DFT results

- SrLaSi4 (space group I-4m2): phonons alone in r2SCAN, at 300 K electron mean free path λ at 300 K (r2SCAN) 8.1 nm
- Sc3IrO (space group Cmcm), (132) surface: r²SCAN work function φ 3.21 eV
- BiRuO4 (space group P21/c): r²SCAN volume 12.6 Å³ per atom
- chalcopyrite zinc silicon arsenide (space group I-42d), carriers: electrons, per-atom: 0.05: r²SCAN r2SCAN-calculated critical temperature for superconductivity at an electron doping level of 0.05 per atom 1.0 K, superconducting critical temperature Tc at an electron doping of 0.05 per atom (anisotropic theory, r2SCAN) 1.1 K, electron-phonon coupling strength calculated with r2SCAN for 0.05 added electrons per atom 0.44, Allen-Dynes logarithmic average frequency ωln for n-type doping of 0.05 carriers per atom, calculated with r2SCAN 16.1 meV
- BiSc3Te2 (space group Immm): isotropic Eliashberg theory in r2SCAN isotropic Eliashberg Tc (r2SCAN) 0.6 K
- Sc3TlB (space group Pm-3m): r²SCAN net magnetization 0.00 μB per atom
- half-Heusler ZrPtSn, gap: own, wavelength: 2000, thickness: 500: r2SCAN with independent particles and HSEsol's gap, where absorption reaches 1 per μm (remark: by direct transitions alone, 0.83 eV above the indirect gap) photon energy at α = 1 × 10⁴ cm⁻¹ 2.18 eV
- V5Ru2Os (space group I4/mmm): r2SCAN+rVV10 formation energy -0.39 eV atom⁻¹
- Ho3Au3Sb4 (space group I-43d): r²SCAN (remark: 4f moments left out) net magnetization 0.00 μB per atom
- Ca3SnSe4 (space group R-3m), temperature: 600, bands: hse06, carriers: holes, doping: 19: perturbation theory (r2SCAN) ε∞ used in AMSET 6.8
- chalcostibite CuSbS2 (space group Pnma), gap: HSE06, wavelength: 589, thickness: 500: r2SCAN+rVV10 with independent particles and HSE06's gap polarization anisotropy of the absorption onset 0.09 eV, absorption coefficient at 589 nm 7.42 per μm, theoretical maximum solar cell efficiency for a film 500 nm thick 26.4 %, ion-clamped dielectric constant within the independent-particle approximation (IPA) 11.21
- Ag2MgSiS4 (space group Pc), carriers: electrons: HSE06 smallest principal electron effective mass (HSE06) 0.24 m_e, HSE06 conduction-band effective mass in the heavy-mass direction 0.28 m_e, assured m*_DOS,e (HSE06) 0.25 m_e, Nv*K* (electrons, HSE06) 1, assured HSE06 conduction-band complexity factor 1, minimum same-k energy spacing from the lowest conduction band to the next near the conduction band minimum in HSE06 1.06 eV
- Sr3Zn2As4 (space group C2/m), (11-1) surface: r²SCAN E_surf 0.64 J/m^2
- Sr2CuN2 (space group I4/mmm): r²SCAN mass density 4.83 g/cm^3, energy relative to the most stable decomposition products 46 meV/atom, D(EF) 0.48 per eV per atom
- CsCuZrS3 (space group Cmcm): r²SCAN ε∞ (r2SCAN) 7.00
- Mg2HgTe3 (space group Cc): an independent-particle absorption spectrum (r2SCAN, shifted to G0W0's gap) calculated blueshift of the optical absorption onset from the electronic band gap 0.03 eV, refractive-index anisotropy at 589 nm 0.053, n(589 nm) 2.71
- Sc2MgO (space group R-3m), (10-11) surface: r²SCAN work function φ 3.37 eV
- CdGaAsS (space group Pmm2): r²SCAN volume 24.1 Å³ per atom
- TiWB (space group Cmcm): r²SCAN net magnetization 0.00 μB per atom
- Sc3MgNi4 (space group R-3m), (01-18) surface, no spin: r²SCAN E_surf 1.45 J/m^2
- K2NiF4-type dicalcium silicate (space group I4/mmm): r2SCAN0 clamped-ion dielectric permittivity ε(∞) 3.23, minimum optical phonon frequency at q = 0 210 cm-1, ω_max(Γ) with LO–TO splitting 868 cm-1
- Cs2CaSe2 (space group Ibam): r2SCAN+rVV10 volume 41.1 Å³ per atom
- Lu2Ir3Si5 (space group Ibam): r²SCAN intrinsic resistivity at 300 K 95.6 uOhm cm
- antifluorite Mg2Ge (space group Fm-3m): Boltzmann equation in r2SCAN coherence fraction κC/(κP + κC) at 300 K from r2SCAN BTE calculations 2.00 %, κL anisotropy (max/min) at 300 K from the r²SCAN phonon BTE 1.00, κ_lat along the lowest-conductivity axis (T = 300 K, BTE, r²SCAN) 10.14 W m⁻¹ K⁻¹, average phonon broadening relative to mode frequency at 300 K from the BTE with the r2SCAN functional 1.10 %, Tr(κL)/3 (r2SCAN, T = 300 K) 10.1 W m⁻¹ K⁻¹; vs expt.: thermal conductivity 0.0628 W/(cm K)